{"compound": "orthorhombic ordered Al0.5Ga0.5Sb0.25As0.75", "space_group": "Pmm2", "method": "TPSS", "orientationally averaged effective hole mass (harmonic average) [m_0]": 0.148}